formula  symmetry  system  theory  remark  highest zone-center phonon [cm-1]
monoclinic ScNbO4 (scandium niobium oxide)  C2/m, no. 12  -  MACE-MPA-0 (machine-learned potential)  without LO-TO splitting  839
PbSe2  I4/mcm  -  optB88-vdW  without LO-TO splitting  246
Nb2AlC MAX phase  P63/mmc  -  PET-OMat-S (machine-learned potential)  without LO-TO splitting  626
trigonal Cd4Zn2Se5Te  P3m1, no. 156  at 1.5 GPa  r2SCAN meta-GGA  without LO-TO splitting  230
tetragonal In-Pb compound InPb  P4/mmm, no. 123  on the lattice of InSn  DFT (PBEsol)  without LO-TO splitting  99
cubic Li-Mg-Pt-Bi compound LiMgPtBi  F-43m, no. 216  -  PET-MAD-S 1.6 (machine-learned potential)  without LO-TO splitting  294
BaAlAs2O8  P-3m1  on the lattice of BaAlP2O8  r2SCAN meta-GGA  without LO-TO splitting  1077
cubic Cu3Si (copper silicide)  Pm-3m, no. 221  on the lattice of Cu3Ge  DFT (PBEsol)  without LO-TO splitting  241